Task: estimate the HISS + transition-state theory with r2SCAN prefactors result for oxygen vacancy in amorphous In–Ga–Zn–O (In:Ga:Zn = 2:1:2) (simulation cell of 161 atoms, sample ID 1) (remark: a learned potential made the glass; not checked against measurements; corrected for the glass's own relaxation).
Answer: log10 of the defect diffusion coefficient in cm²/s for charge state +2 at 100 °C -23.8, log10 of the defect diffusion coefficient in cm²/s for charge state +2 at 200 °C -18.6, log10 of the defect diffusion coefficient in cm²/s for charge state +2 at 300 °C -15.3 and log10 of the defect diffusion coefficient in cm²/s for charge state +2 at 400 °C -13.0

Q: What does HSE06 give for a defect pair of Y incorporated on the Hf sublattice and Y incorporated on the Hf sublattice in HfO₂ in Pca2₁, orthorhombic (charge -1, spin 1/2, about C1 symmetry, nucleus: Y with 8 O at 2.15 to 3.02 Å, part of the defect, 2.38 Å from the atom with the most spin) (remark: this charge is never the stable one; the electron may be partly the host's own)?
A: The spin-up minus spin-down electron count in the atom's Voronoi cell is -0.002 electrons and the d-projected spin magnetization within the atom's PAW sphere is -0.004 electrons.

Task: estimate the rev-vdW-DF2 result for MoO2Br2 adsorbed on Mo(321) precovered with 16.2 B per nm² (1.11 nm² cell) (remark: this method missed its lab check on clean surfaces; it may split as it lands; the search may have missed a lower arrangement of the layer).
Answer: E_ads (negative if bound) -3.48 eV

Q: What does HSE06 give for S on O's site next to a vacancy of O in alpha-quartz SiO2 in P3221 (charge +1, spin 1/2, about C1 symmetry, nucleus: O with 2 Si at 1.61 to 1.63 Å, 1.63 Å from the atom with the most spin) (remark: this charge is never the stable one)?
A: The a_iso(¹⁷O) is -35.8 MHz, the anisotropic ¹⁷O hyperfine coupling constant b (A∥ = a + 2b) is -11.8 MHz, the electric quadrupole interaction constant eQV_zz/h of O-17 is -4.83 MHz, the EFG asymmetry parameter η is 0.50, the spin-up minus spin-down electron count in the atom's Voronoi cell is 0.067 electrons and the atomic s spin population ρ_s (PAW sphere) is 0.004 electrons.

Q: What does rev-vdW-DF2//r2SCAN+rVV10 give for the etch step (*N)2SiF2 + HF(g) → (*N)SiF3 + *NH (HF breaking the Si-N back bond; once the site has reacted with 1 HF) on amorphous Si₃N₄ slab bearing 4.3 NH₂ and 4.3 NH per square nanometer of surface (reacting Si: initial d(Si-F) = 1.59, 1.60 Å, d(Si-N) = 1.72, 1.73 Å, 1.72 Å bond broken, 1.16 nm² supercell) (remark: not checked against measurements; one patch of a glass that a learned potential made; one site of one small amorphous model; the surface is metastable, as it has a lower form)?
A: The pre-reaction adsorption energy (negative = favorable) is -0.76 eV and the reaction energy at the most favourable site found (product relative to separated reactants) is -1.33 eV.

Q: What does optB88-vdW on rev-vdW-DF2 geometries give for an ordered monolayer of the phosphonic acid C6H7O3P (R-PO(OH)2 → RPO3H* + ½ H2, R = phenyl) on pristine (111) facet of Pt (2-molecule cell, 4.28 molecules/nm²) (remark: this kind of calculation missed its lab check; such changes were mostly too negative; noisy by about 0.05 eV)?
A: The Φ_coated − Φ_uncoated is -2.14 eV.

Task: estimate the ωB97M-V/SMD//B3LYP-D4 result for the third transition state in the aqueous cleavage of the Si-O bond of Si(OH)F2-OSi(OH)3 (a cluster model of SiO2) by HO2⁻ (keeping its O-O bond) (3 further explicit waters, etchant at 1 mol/L, associative path; at this point: 3 H transfers).
Answer: Wiberg bond index (WBI) for the Si-O bond to the departing group 0.49, intrinsic atomic orbital (IAO) charge on the Si center 1.87 e and IAO atomic charge on the departing O atom -1.00 e

Q: What does r2SCAN with semicore states give for an O atom (bonded to 4 In at 2.18 to 2.31 Å) in a-InZnO (In:Zn = 5:1) (quenched structure 4, no defects) (remark: such values missed their lab check; a learned potential made the glass)?
A: The nuclear quadrupole coupling constant C_Q of ¹⁷O is -0.95 MHz.

Task: estimate the r2SCAN ΔSCF on r2SCAN+rVV10 geometries result for a C atom (bonded to 2 C and N, and to Ta of the surface) of intact adsorbed aniline on pristine tantalum (110) substrate (adsorbate coverage of 0.81 per nm²) (remark: not checked against measurements).
Answer: core-level C 1s binding-energy shift (relative to C bonded to N and 2 C in gaseous aniline, after adding the adsorbate-free surface's work function) -0.35 eV, initial-state part of the C 1s shift (relative to C bonded to N and 2 C in gaseous aniline, after adding the adsorbate-free surface's work function) 2.94 eV and final-state (screening) part of the C 1s shift (relative to C bonded to N and 2 C in gaseous aniline, after adding the adsorbate-free surface's work function) -3.29 eV

Q: What does PBEsol give for the band of the antisymmetric C-H stretch of CH3 bonded to N (the highest in wavenumber of 3 such; one mode per cell) at the reacting site after the step O-H* + Hf(NEtMe)4 → O-Hf(NEtMe)3* + HNEtMe on Ge(100)-2×1 saturated with one OH and one H per dimer (OH groups aligned on one side of the row) (computational cell 1.3 nm² in area) (remark: not checked against measurements; the product may have lower forms)?
A: The per-cell infrared absorption intensity for light polarized normal to the surface is 0.4 km/mol.

Q: What does r2SCAN-D4//ωB97X-D3(BJ) give for an intermediate of the gas-phase protolysis Ta(NH2)Br4 + NH3 → Ta(NH2)2Br3 + HBr (singlet, whose only reacting bonds are the old H-N and the new Ta-N) (remark: not checked against measurements)?
A: The relative enthalpy at 298 K (vs. separated reactants) is 3.3 kJ/mol.

Task: estimate the harmonic transition-state theory on r2SCAN+rVV10//rev-vdW-DF2 result for the reaction Ir(C2H4)2(acac)* → Ir(C2H4)2* + acac* on Ir(211) precovered with 7.7 CO per nm² (1.82 nm² cell, acac: acetylacetonate) (remark: the same calculation in rev-vdW-DF2 missed its lab check on clean surfaces' barriers; the barrier may be too high, as the path starts above the reactants' lowest state; DFT didn't follow the whole path; may be too fast, as any rise to the separated fragments isn't counted).
Answer: log10(k_1/s⁻¹), forward step, T = 200 °C 9.6, log10(k_1/s⁻¹), forward step, T = 300 °C 10.2, log10(k_1/s⁻¹), forward step, T = 400 °C 10.6 and log10 of the reactive sticking probability at 300 °C, assuming no blocking by the layer 0.0

Task: estimate the rev-vdW-DF2 result for SiH2Cl adsorbed on Si-terminated tetragonal MoSi2(112) precovered with 3.6 (Cp) per nm² (slab area 1.65 × 10⁻¹⁴ cm² per cell) (remark: this method missed its lab check on clean surfaces; an adsorbed state may be short-lived; the search may have missed a lower arrangement of the layer; the clean surface's cell may differ in width).
Answer: adsorption energy difference from the bare surface (positive if weaker) 0.85 eV

Q: What does r2SCAN give for interstitial F at the coincidence interface of Al-terminated θ-CuAl2(001) with Ti(0001) (one solute atom per 1.08 nm², matched at 3:15 surface cells, rotated by 15°, Ti strained by 0.1% and -3.6%) (remark: this method missed its lab check; an idealized interface, with no sites tried inside the Ti; the partner has distorted; may depend strongly on the coverage; the host has moments that may be an artifact; the interface was relaxed in a higher electronic state; the conductor would break within itself first; the fracture surfaces are metastable)?
A: The ΔW_sep per solute atom (Rice-Wang), solute on the Ti fracture surface, negative for embrittlement is -2.00 eV and the change in ideal work of separation per area, solute remaining on the Ti surface is -0.30 J m-2.

Q: What does RPBE on r2SCAN+rVV10 geometries give for (001)-oriented polar orthorhombic Hf₀.₅Zr₀.₅O₂ (space group Pca2_1) between short-circuited tantalum-terminated TaN(111) electrodes (8 cation planes thick, ordered alloy, rock-salt TaN strained to fit the film, abrupt single-domain model, polarization counted from cubic fluorite, with 1/2 O removed and 1/2 N added for each outermost cation at its top interface, polarized away from the top interface) (remark: not checked against measurements; an electrode reconstructed; an electrode reconstructed in the reference capacitor; includes any change in the interface's reconstruction)?
A: The energy change from the stoichiometric interface (relative to O2 and N2 at 0 K, uncorrected) is 1.08 eV per O replaced.

Task: estimate the rev-vdW-DF2 result for atomic H adsorbed on Al/Sc-terminated Al3Sc(111) precovered with 2.5 (MeCp) per nm² (slab area 2.03 × 10⁻¹⁴ cm² per cell) (remark: the surface itself rearranges; may include a further rebuilding of the surface).
Answer: adsorbate net charge from Bader charge analysis -0.85 e, work-function difference between the surface with and without the adsorbate 0.00 eV and highest-frequency harmonic mode of the adsorbate 1087 cm⁻¹

Task: estimate the r2SCAN+rVV10 result for an unsupported (001) nanosheet comprising 6 cationic layers of antipolar Pbca-ZrO₂ (bare surfaces, (hkl) referred to 10.1 × 5.3 × 5.1 Å, 1 Si-for-Zr substitution per 53 Å² cell, dopants in the outermost cation layer) (remark: this method missed its lab check).
Answer: E_seg (vs. middle of the slab, negative = favorable) -2.386 eV per Si

Task: estimate the r2SCAN result for a Ga atom (bonded to 4 O; 3.49 Å from the defect) at interstitial H (charge +1; as a hydroxyl; nearest metals Ga at 2.4 Å, Ga at 2.4 Å, Ga at 2.6 Å, Ga at 2.7 Å and Ga at 3.4 Å) in amorphous Ga₂O₃ (remark: such values missed their lab check; a learned potential made the glass).
Answer: ⁷¹Ga C_Q 26.3 MHz and EFG asymmetry parameter η 0.16

Task: estimate the ωB97M-V/SMD//B3LYP-D4 with no outer waters result for aqueous-phase [Ir(C₃H₄N₂)(OH)(H₂O)₄]2+ (octahedral, singlet, ligand bound by 1 ring N, protonated at ring N; ligand, in any protonation state: imidazole).
Answer: Ir–N(ring) Wiberg bond index 0.54, bond order between iridium and coordinated OH⁻ from Wiberg analysis 0.58, lowest Ir–OH2 Wiberg bond index 0.28 and largest Wiberg index between iridium and any aqua ligand 0.38

Q: What does optB88-vdW//rev-vdW-DF2 give for Ti(CH3)Cl2 adsorbed on Si/Ti-terminated Ti5Si3(0001) (remark: the same calculation in rev-vdW-DF2 missed its lab check; the program warned about an electronic state)?
A: The formation energy (reference phases: Ti(s), CH₄(g), HCl(g), H₂(g)) is -4.98 eV.

Q: What does r2SCAN give for an In atom (with a share of the trapped electrons; neighbours O at 2.16, 2.23, 2.27, 2.28 and 2.36 Å; nearest metal In at 3.05 Å; 1.74 Å from the defect) at an O vacancy with one H 2.0 Å away (charge -1; as H on metal; the missing O was bonded to 3 In; the metals nearest to the vacant site are In at 1.7 Å, In at 1.7 Å, In at 2.2 Å, Ga at 3.6 Å and Ga at 3.6 Å) in amorphous In-Ga-Zn oxide (In:Ga:Zn = 3:1:2) (remark: a learned potential made the glass; metals trap two of the electrons, and in HSE06 such forms are almost never as stable as charge +1)?
A: The Δn_s in the atomic sphere relative to the same atom without the defect is 0.08.

Task: estimate the LAK with a full core hole on r2SCAN geometries result for an O atom (neighbours Ga at 1.87 Å (which has 4 O), Ga at 1.93 Å (4 O), Ga at 2.01 Å (4 O); 1.69 Å from the defect) at an O vacancy (charge +2; the missing O was bonded to 3 Ga; nearest metals Ga at 1.7 Å, Ga at 2.1 Å, Ga at 2.2 Å, Ga at 2.4 Å and Ga at 3.2 Å) in a-InGaO (In:Ga = 1:5) (remark: such values missed their lab check; a learned potential made the glass).
Answer: O K-edge absorption onset shift relative to the same atom without the defect 0.16 eV and shift of the intensity-weighted mean energy of the O K-edge absorption vs. the same atom with the defect absent -0.72 eV

Q: What does HISS give for a C dangling bond (backed by three Si) near the interface of SiO2 on the polar faces of 4H-SiC (0.8 Å into the 4H-SiC from interface 2, the C face, (000-1), of 4H-SiC against SiO2, total charge 0, reaction: C-H → bare C + H on a nearby anion) (remark: one path at one site in one model; the same calculation in HSE06 missed its lab check)?
A: The barrier for the forward reaction is 2.76 eV.

Task: estimate the ωB97M-V//r2SCAN+rVV10 result for CoCp2 adsorbed on bare InP(110) (coverage 0.68 × 10¹⁴ cm⁻², molecular state) (remark: the same calculation in r2SCAN+rVV10 missed its lab check).
Answer: adsorption energy E_ads (negative = exothermic) -0.98 eV

Q: What does HSE06 give for interstitial carbon close to the interface of Al₂O₃ with the (0001) face of 4H-SiC (3.1 Å from interface 1 on the amorphous Al₂O₃ side, Si face (0001) of 4H-SiC, q = +2: 1 Al + 2 O bonds, q = -4: 4 Al bonds) (remark: one site in one model; this method missed its lab check)?
A: The C-13 Fermi contact hyperfine constant A_iso of the most spin-polarized atom, charge state -1 is 52.3 MHz.

Q: What does DD-PBE0 on HSE06 geometries give for a defect pair of the C self-interstitial and a substitutional Ge atom in C in Fd-3m, cubic (charge +1, spin 1/2, about C1 symmetry, nucleus: C with 4 C at 1.50 to 1.56 Å, 2.28 Å from the atom with the most spin)?
A: The isotropic ¹³C hyperfine coupling constant is 30.5 MHz, the dipolar part of the ¹³C hyperfine interaction, (A∥ − A_iso)/2 is 5.09 MHz and the spin-up minus spin-down electron count in the atom's Voronoi cell is 0.038 electrons.

Task: estimate the r2SCAN ΔSCF on r2SCAN+rVV10 geometries result for a C atom (bonded to 2 H, N and C; one of 6 alike) of intact adsorbed Ta(NtBu)(NEt2)3 on amorphous Al2O3 with 7.2 OH per nm² (coverage 0.45 per nm²) (remark: its lab check passed, but had no case like this; one small patch, and a learned potential made the glass; the surface is metastable, as it has a lower form; at best metastable, as a reacted form is lower).
Answer: C 1s core-level binding energy (CLBE, from the surface's pre-adsorption vacuum level, aligned to one measured peak) 289.99 eV

Task: estimate the r2SCAN result for Br trapped at a vacancy of Al in RuAl in Pm-3m (Br next to 8 Ru and 6 Al, including the vacancy's formation, Br taken from Br2 gas, removed Al referred to the pure element) (remark: not checked against measurements).
Answer: solution energy without ZPE correction 4.31 eV and solution energy E_sol including zero-point energy 4.34 eV

Q: What does rev-vdW-DF2 on r2SCAN+rVV10 geometries give for one Si atom on free-standing monolayer 1H-WS2 with one S vacancy in the upper face (where it lands from above)?
A: The total spin magnetic moment is 2 μB.

Task: estimate the HISS result for an O vacancy near the interface of m-HfO₂(001) on a-SiO₂ (6.0 Å into the amorphous SiO2 from interface 1, total charge 0, reaction: Si-Si + HCl → Si-Cl + H-Si) (remark: one path at one site in one model; not checked against measurements).
Answer: energy at the top of the minimum-energy path relative to the unreacted neutral site and isolated HCl 1.85 eV and formation energy of the final state from the neutral site and gas-phase HCl -0.30 eV

Task: estimate the LAK ΔSCF on r2SCAN geometries result for a Si atom (bonded to 3 O at 1.63 to 1.65 Å and 1 N at 1.69 Å; bonded to the added N; 2.9 Å into the amorphous SiO2 from the electrode's outer plane) at interstitial N (2.0 Å into the amorphous SiO2 from the electrode's outer plane) in a stack of amorphous SiO2 between TaN(001) electrodes with 4.0 more O per nm² (remark: atoms' shifts narrowly missed their lab check; one small model of the interface; atoms move off their sites; the oxide's binding energies are probably too high).
Answer: Si 2p XPS peak position in binding energy (E_F = 0, calibrated to one measured peak) 102.15 eV

Task: estimate the r2SCAN ΔSCF result for an In atom (neighbours O at 2.12, 2.17, 2.19, 2.21 and 2.40 Å; H at 1.91 Å; nearest metal In at 3.12 Å; 1.91 Å from the defect) at an O vacancy holding two H (charge 0; as two H on metals; the missing O was bonded to 3 In and 1 Zn; nearest metals In at 2.1 Å, In at 2.1 Å, Zn at 2.3 Å, In at 2.5 Å and Zn at 2.9 Å) in amorphous indium gallium zinc oxide with an atomic ratio of In:Ga:Zn = 3:1:1 (remark: not checked against measurements; a learned potential made the glass).
Answer: In 3d core-level binding energy shift relative to the In average in the defect-free film 0.00 eV